Within BLYP, the (110) surface of BaMg3La2 (P4/mmm) (11.3 Å film) is found to have a density of states within about 0.2 eV of the Fermi level of 1.132 states/eV per atom.
Within DFT (PBEsol), YTi2Al4 (1 0 0) (I4/mmm) (t_film = 3.4 Å) is found to have a density of states within about 0.2 eV of the Fermi level of 1.548 states/eV per atom.
A slab cut parallel to the (10-10) plane of Sc2Co3Al (~9 Å thick, indexed on the ordered crystal's axes, outermost Co replaced by Ni) was studied in HSE06 hybrid DFT, where its density of states within about 0.2 eV of the Fermi level equals 0.420 states/eV per atom, its spin polarisation near the Fermi level equals 27.85 % and its largest spin moment on one atom equals 1.815 μB.
ZrNb2VN4 (1 0 0) (Imm2) (t_film = 5.9 Å) was studied in DFT (PBEsol), where its density of states within about 0.2 eV of the Fermi level equals 0.739 states/eV per atom.
The (10-10) surface of NiZn2Al6 (P-62m) (11.9 Å film) was studied in DFT (PBEsol), where its density of states within about 0.2 eV of the Fermi level equals 0.346 states/eV per atom.
Within r2SCAN+rVV10, FeNi5 (P4/mmm) is found to have a density of states within about 0.2 eV of the Fermi level of 0.938 states/eV per atom, a spin polarisation near the Fermi level of -72.21 % and a largest spin moment on one atom of 2.950 μB.
Sc3Cu2Al (P4/mmm) was studied in HSE06 hybrid DFT, where its density of states within about 0.2 eV of the Fermi level equals 0.478 states/eV per atom.
Within DFT (PBEsol), a slab cut parallel to the (110) plane of YPtPdIn (thickness of about 12 Å, with substitution of the outermost In by Cd) is found to have a density of states within about 0.2 eV of the Fermi level of 0.540 states/eV per atom.
Within r2SCAN meta-GGA, the (110) surface of Ti2NbPd (P4/mmm) (9.0 Å film) is found to have a density of states within about 0.2 eV of the Fermi level of 1.265 states/eV per atom.
Within r2SCAN meta-GGA, a slab cut parallel to the (110) plane of PtGe2 (thickness of about 11 Å, with substitution of the outermost Pt by Pd) is found to have a density of states within about 0.2 eV of the Fermi level of 0.302 states/eV per atom.
Within r2SCAN meta-GGA, the (100) surface of TiPd2Au4 (C2/m) (13.5 Å film) is found to have a density of states within about 0.2 eV of the Fermi level of 0.513 states/eV per atom.
La2Fe2P2N (1 1 0) (C2/m) (t_film = 6.9 Å) was studied in AM05, where its density of states within about 0.2 eV of the Fermi level equals 0.721 states/eV per atom.
Within HSE06 hybrid DFT, V4SnC2Se (P-6m2) is found to have a density of states within about 0.2 eV of the Fermi level of 0.447 states/eV per atom.
Within rVV10, MnNb2S6 (C2/m) (remark: not the ground state) is found to have a density of states within about 0.2 eV of the Fermi level of 0.315 states/eV per atom, a spin polarisation near the Fermi level of -51.06 %, a shear modulus (Hill average) of 23.47 GPa, a Young's modulus (Hill average) of 59.73 GPa, a largest spin moment on one atom of 2.857 μB and a Poisson's ratio (Hill average) of 0.272.
Within HISS, CrRu3 (Imm2) is found to have a density of states within about 0.2 eV of the Fermi level of 0.776 states/eV per atom and a mean Fermi velocity of 5.123 10⁵ m/s.
Within r2SCAN meta-GGA, the (001) surface of TiTaB3 (Cmcm) (7.7 Å film) is found to have a density of states within about 0.2 eV of the Fermi level of 0.368 states/eV per atom.
Within AM05, a slab cut parallel to the (001) plane of MgYPd (~13 Å thick, indexed on the ordered crystal's axes, outermost Y replaced by Lu) is found to have a density of states within about 0.2 eV of the Fermi level of 0.723 states/eV per atom.
Within LDA (VWN), CaPdIn2 (0 0 1) (Cmcm) (t_film = 11.6 Å) is found to have a density of states within about 0.2 eV of the Fermi level of 0.556 states/eV per atom.
Within HSE06 hybrid DFT, the (110) surface of Pt5Ag (P4/mmm) (3.9 Å film) is found to have a density of states within about 0.2 eV of the Fermi level of 0.779 states/eV per atom.
Ti2CrZn (1 1 0) (P4/mmm) (t_film = 4.3 Å) was studied in HSE06 hybrid DFT, where its density of states within about 0.2 eV of the Fermi level equals 0.663 states/eV per atom.
Within DFT-LDA, Ti5MoCu2 (I4/mmm) is found to have a density of states within about 0.2 eV of the Fermi level of 1.337 states/eV per atom.
Within vdW-DF3-opt2, SrRuRhP2 (I-4m2) is found to have a density of states within about 0.2 eV of the Fermi level of 0.349 states/eV per atom.
The (010) surface of Y7Pd2S2 (Imm2) (14.9 Å film) was studied in r2SCAN meta-GGA, where its density of states within about 0.2 eV of the Fermi level equals 1.044 states/eV per atom.
In2AlSb3 (0 0 1) (Pmmn) (t_film = 10.5 Å) was studied in DFT (PBEsol), where its density of states within about 0.2 eV of the Fermi level equals 0.375 states/eV per atom.
Within vdW-DF-C09, CrRh (1 0 0) (Cmmm) (t_film = 8.6 Å) is found to have a density of states within about 0.2 eV of the Fermi level of 1.422 states/eV per atom.
Within HSE06 hybrid DFT, Ni2AlP (0 1 0) (P21/c) (t_film = 10.9 Å) is found to have a density of states within about 0.2 eV of the Fermi level of 0.280 states/eV per atom.
Within r2SCAN meta-GGA, Pt5Au (1 1 0) (P4/mmm) (t_film = 9.9 Å) (remark: doubtful) is found to have a density of states within about 0.2 eV of the Fermi level of 1.394 states/eV per atom.
Within r2SCAN+rVV10, the (001) surface of FeRh2Al8 (Immm) (5.3 Å film) (remark: not the ground state) is found to have a density of states within about 0.2 eV of the Fermi level of 0.421 states/eV per atom and a largest spin moment on one atom of 1.718 μB.
Within r2SCAN meta-GGA, CoCrP2 (P21/m) is found to have a density of states within about 0.2 eV of the Fermi level of 0.593 states/eV per atom.
Ca2RuRhO6 (1 1 0) (C2/m) (t_film = 8.9 Å) was studied in r2SCAN meta-GGA, where its density of states within about 0.2 eV of the Fermi level equals 0.283 states/eV per atom, its spin polarisation near the Fermi level equals 27.85 % and its largest spin moment on one atom equals 1.301 μB.
ordered Mg0.8Zn0.2In (1 0 1) (P4/mmm) (t_film = 12.6 Å) was studied in DFT (PBEsol) (remark: doubtful), where its density of states within about 0.2 eV of the Fermi level equals 0.401 states/eV per atom.
LaPdSi (1 0 0) (I41md) (t_film = 8.5 Å) was studied in HSE06 hybrid DFT, where its density of states within about 0.2 eV of the Fermi level equals 0.403 states/eV per atom.